Ta in Im-3m, random distribution of W on the Ta sublattice, c = 12.0/100 per lattice site, no phonons, direction-averaged by PBEsol + Kubo-Greenwood → residual resistivity 4.8 μΩ cm, residual resistivity per defect concentration 0.40 μΩ cm per % of sites
ZrN in Fm-3m, random distribution of W on the Zr sublattice, 6% of Zr sites, equivalent to 2.9 per 100 total lattice sites, no thermal vibrations, isotropic average by r2SCAN + Kubo-Greenwood on PBEsol geometries → residual resistivity 20.3 μΩ cm, residual resistivity per defect concentration 7.0 μΩ cm per % of sites